DFT results

crystal, symmetry, case, method, remark, result
rhombohedral ordered BeMgSe1.5Te0.5, "R3m, #160", +1% uniaxial strain along [1-100], r2SCAN meta-GGA, -, static εr 8.7
NbRhPtZn, F222, -, GGA-PBEsol, doubtful: it relaxed to a cell whose proportions differ from the given one's by over 8%, mean density of states in a window of roughly ±0.4 eV centred on EF 0.471 states/eV per atom
rhombohedral CaCdAsCl, "R-3m, #166", -, HSE06+D3(BJ), -, formation energy per atom -1.44 eV/atom
tetragonal Sb4AlNAs4, "I-4, #82", +1% uniaxial strain along [110], DFT-LDA, -, min. optical phonon freq. at Γ (imag. as negative) 52.28 cm^-1
hexagonal Zr2NbC, "P-6m2, #187", -, r2SCAN meta-GGA, -, mean density of states in a window of roughly ±0.2 eV centred on EF 0.945 states/eV per atom
tetragonal ScZrCu6, "P4/mmm, #123", -, WC, -, mean density of states in a window of roughly ±0.2 eV centred on EF 0.887 states/eV per atom
SrCu3Ag2, Imm2, -, r²SCAN+SOC, -, V/N 18.2 A^3/atom
monoclinic ordered AlP0.625Sb0.375, "Pm, #6", -, r2SCAN meta-GGA, -, me* 0.32 m₀
rhombohedral Ba4N2HI, "R-3m, #166", -, MACE-MPA-0 (machine-learned potential), -, bulk modulus B 36 GPa
CsKPdCl4, Pmmm, "+3% biaxial strain in the (001) plane, other dimensions held", HSE06 hybrid DFT, -, "theoretical direct gap Eg,dir 3.291 eV"
orthorhombic Ti2GaP, "Cmcm, #63", on the lattice of Zr2GaP, r2SCAN meta-GGA, -, mean density of states in a window of roughly ±0.2 eV centred on EF 0.709 states/eV per atom
triclinic ordered In0.5Al0.25Ga0.25Se, "P1, #1", +0.8% biaxial strain in the (001) plane, sX-LDA, -, "theoretical direct gap Eg,dir 1.091 eV"
Mg2CdZnTe4, Pmm2, +1.12% shear strain between [010] and [100], r2SCAN meta-GGA, -, mean nearest-neighbour (NN) spacing 2.732 Å; d_min(Te–first shell) 2.662 Å; maximum distance from Te to its first-shell neighbors 2.844 Å
cubic HfRuRhGa, "F-43m, #216", -, PET-OMat-S (machine-learned potential), -, polycrystalline longitudinal elastic wave velocity vl 5.105 km/s; transverse acoustic velocity vT in polycrystalline form 2.784 km/s; Debye temperature (elastic) 371.3 K
Sr3NBi, Pm-3m, -, DFT-LDA, -, V/N 26.6 A^3/atom
orthorhombic Mg3SSe2, "Immm, #71", -, HSE06+BSE, -, index of refraction n at a wavelength of 589 nm accounting for electron-hole attraction 2.671